Simulation summary

clean Ru(0001), reaction [C4H11O3Si]H* + Hf(NMe2)4 → [C4H11O3Si]Hf(NMe2)3* + HNMe2 (Hf(NMe2)4 = tetrakis(dimethylamido)hafnium) at a full inhibitor layer of butyltrihydroxysilane (bound by Si(nBu)(OH)3 → SiC4H11O3* + ½ H2; 5.1 per nm²), 1.57 nm² slab cell, gas phase at 10 Pa by transition-state theory on optB88-vdW//r²SCAN+rVV10 (remark: not checked against measurements; a product has no bond to the surface, and might desorb; an unconfirmed saddle; the separated products may be too high; with estimated vibrations) => log10(r_net / s⁻¹) per site at 150 °C, competing reactions neglected -14.6, log10(r_net / s⁻¹) per site at 250 °C, competing reactions neglected -13.1, log10(r_net / s⁻¹) per site at 350 °C, competing reactions neglected -12.0
aminated monoclinic HfO2(001), with 3.8 bridging NH2 and 3.8 bridging OH per nm², HfCl4 adsorbed, 1.06 nm² cell by optB88-vdW//r²SCAN+rVV10 (remark: not checked against measurements; the slab has a lower form) => molecular adsorption energy (negative if bound) -2.16 eV
amorphous MoO3 with 4.1 OH per nm² (a model of molybdenum's native oxide), reaction O-H* + Hf(NMe2)4 → O-Hf(NMe2)3* + HNMe2 (Hf(NMe2)4 = tetrakis(dimethylamido)hafnium) at a full inhibitor layer of 3-hexyne (bound by hexyne + H* → C6H11*; 2.7 per nm²), less one molecule per cell,, 1.46 nm² cell, gas at 10 Pa by transition-state theory on optB88-vdW//r²SCAN+rVV10 (remark: not checked against measurements; a surface atom is drawn up, over an unknown barrier; from a constrained structure, not a true saddle; one patch of a glass that a learned potential made; with estimated vibrations) => log10(r_net / s⁻¹) per site at 150 °C, competing reactions neglected 4.1, log10(r_net / s⁻¹) per site at 250 °C, competing reactions neglected 4.1, log10(r_net / s⁻¹) per site at 350 °C, competing reactions neglected 4.0
methylated amorphous SiO2 (a model of SiOCH), with 2.8 Si-CH3 and 1.4 OH per nm², carrying the product of O-H* + CoCp2 → O-Co(C5H5)* + CpH, reaction Co(C5H5)* + H2 → CoH* + CpH, 1.45 nm² slab cell, gas phase at 10 Pa by transition-state theory on optB88-vdW//r²SCAN+rVV10 (remark: not checked against measurements; a spin crossing wasn't calculated; one patch of a glass that a learned potential made; the precursor's own reaction is doubtful; the product can fall back, so it assumes a further step that takes 1 s; the slab may have a lower form) => log10(r_net / s⁻¹) per site at 150 °C, competing reactions neglected -11.9, log10(r_net / s⁻¹) per site at 250 °C, competing reactions neglected -11.7, log10(r_net / s⁻¹) per site at 350 °C, competing reactions neglected -9.6, log10(r_net / s⁻¹) per site at 450 °C, competing reactions neglected -7.4
wurtzite CoO(0001) with 5.7 bridging OH per nm² (a model of cobalt's native oxide), carrying the product of Ru(dmbd)(CO)3 → Ru(dmbd)(CO)2* + CO, H2 adsorbed, 1.40 nm² supercell by r²SCAN+rVV10 => supercell dipole moment change due to adsorption, positive when the positive end points to the vacuum 0.00 e Å, zero-point energy correction to the adsorption energy 0.06 eV, ΔS_ads (harmonic, 250 °C, 1 bar) -78 J/(mol K)
TiN (100), bare, reaction Ru(EtCp)2 → C14H17Ru* + H* (by C-H scission, on the surface's metal atoms; Ru(EtCp)2 = bis(ethylcyclopentadienyl)ruthenium) at a full inhibitor layer of benzaldehyde (bound by benzaldehyde → benzaldehyde*; 2.2 per nm²), 1.78 nm² supercell by r²SCAN+rVV10 (remark: not checked against measurements; other bonds change too) => ΔE_rxn (separated reactants → adsorbed products) 0.78 eV
clean W(110), inhibitor layer of 1,2-ethanedithiol (bound by ethanedithiol → C2H5S2* + ½ H2), 1.48 nm² supercell by optB88-vdW//r²SCAN+rVV10 (remark: r2SCAN+rVV10 missed its lab check on layers' densities and losses) => differential reaction energy per molecule between coverages of 0 and 0.7 nm⁻² -3.42 eV
disordered RuO2 on Ru(0001) with an OH density of 3.8 nm⁻² (ruthenium native-oxide model), bis(ethylcyclopentadienyl)ruthenium adsorbed on a full inhibitor layer of butylphosphonic acid (bound by BuPO3H2 + OH* → PC4H10O3* + H2O; 3.8 per nm²), 1.57 nm² slab cell, gas phase at 10 Pa by transition-state theory on optB88-vdW//r²SCAN+rVV10 (remark: not checked against measurements; its electronic state is in doubt; one patch of a glass that a learned potential made; with estimated vibrations) => log₁₀ of the equilibrium fractional surface coverage of the undissociated molecule at 250 °C, reactions excluded -4.4
a-Al2O3 (7.2 OH/nm²), reaction O-[C4H11Si]* + MoO2Cl2 → O-MoOCl2(O[C4H11Si])* at a full inhibitor layer of butylsilane (bound by SiH3(nBu) + H* → SiC4H11* + H2; 2.7 per nm²), 1.11 nm² supercell by optB88-vdW//r²SCAN+rVV10 (remark: not checked against measurements; one patch of a glass that a learned potential made; the slab has a lower form) => ΔE_rxn (separated reactants → adsorbed products) -1.14 eV
a-Si3N4 surface bearing 4.3 NH2 groups and 4.3 NH groups per nm², MoCl5 adsorbed on a full inhibitor layer of phenol (bound by phenol → C6H5O* + H*; 1.7 per nm²), less one molecule per cell,, 1.16 nm² slab cell, gas phase at 10 Pa by transition-state theory on rev-vdW-DF2//r²SCAN+rVV10 (remark: not checked against measurements; its electronic state is in doubt; one patch of a glass that a learned potential made; the slab has a lower form; with estimated vibrations) => log₁₀ of the equilibrium fractional surface coverage of the undissociated molecule at 400 °C, reactions excluded -5.1
clean Cu(111), reaction HfCl4 → HfCl3* + Cl* at a full inhibitor layer of CF3C2H4SH (bound by CF3C2H4SH → C3H4SF3* + ½ H2; 6.1 per nm²), less one molecule per cell,, 1.48 nm² slab cell, gas phase at 10 Pa by transition-state theory on r²SCAN+rVV10 (remark: not checked against measurements; the inhibitors move aside, over an unknown barrier; the product can fall back, so it assumes a further step that takes 1 s; the reference layer relaxed to a lower form; the top may be a constrained point on the way into the layer; with estimated vibrations) => log10(r_net / s⁻¹) per site at 150 °C, competing reactions neglected -23.6, log10(r_net / s⁻¹) per site at 250 °C, competing reactions neglected -21.4, log10(r_net / s⁻¹) per site at 350 °C, competing reactions neglected -19.9
bare Mo(110), MoF6 adsorbed on a full inhibitor layer of aniline (bound by aniline → C6H6N* + ½ H2; 2.6 per nm²), 1.54 nm² cell by transition-state theory on r²SCAN+rVV10 (remark: not checked against measurements; each molecule is taken to wait as the bound ion; the adsorbed precursor is ionized, so this holds only at about one per cell; with estimated vibrations) => Arrhenius activation energy Ea,des for desorption of the intact molecule, T = 400 °C 1.97 eV, log10 A (s⁻¹), molecular desorption, 400 °C 15.3, log10 of the first-order rate constant for molecular desorption in s⁻¹ at 250 °C -3.7, log10 of the first-order rate constant for molecular desorption in s⁻¹ at 400 °C 0.6, log10 of the first-order rate constant for molecular desorption in s⁻¹ at 550 °C 3.3
bare Mo(110) versus hydroxylated hexagonal La2O3(0001), with 10.0 OH per nm², initial uptake of MoO2Cl2 with no inhibitor, precursor at 10 Pa by transition-state theory on rev-vdW-DF2//r²SCAN+rVV10 (no better than guessing on published processes) (remark: this method missed its lab check on sticking probabilities; first steps on ideal surfaces, not a film's selectivity; the slab has a lower form; this approach missed its lab check on selectivity; uptake on La2O3 may be too high; uptake on Mo(110) may be too high) => log10(R_Mo(110)/R_La2O3) for uptake at 250 °C 0.0, log10(R_Mo(110)/R_La2O3) for uptake at 400 °C 0.0
bare Co(0001), reaction Ru(acac)2(CO)2 → C12H13O6Ru* + H* (by C-H scission; Ru(acac)2(CO)2 = bis(acetylacetonato)dicarbonylruthenium), 1.47 nm² cell by rev-vdW-DF2//r²SCAN+rVV10 (remark: not checked against measurements) => reaction energy from the separated reactants to the adsorbed products, with the surface annealed -1.98 eV
W native oxide, modeled as a-WO3 with 4.1 OH/nm², reaction [C4H9O3P]H* + Hf(NMe2)4 → [C4H9O3P]Hf(NMe2)3* + HNMe2 (Hf(NMe2)4 = tetrakis(dimethylamido)hafnium) at a full inhibitor layer of butylphosphonic acid (bound by BuPO3H2 + OH* → PC4H10O3* + H2O; 1.4 per nm²), less one molecule per cell,, 1.46 nm² supercell by optB88-vdW//r²SCAN+rVV10 (remark: not checked against measurements; may be too low, as electrons probably enter the slab's coarsely sampled conduction band; one patch of a glass that a learned potential made) => overall reaction energy, separated reactants to separated products -1.89 eV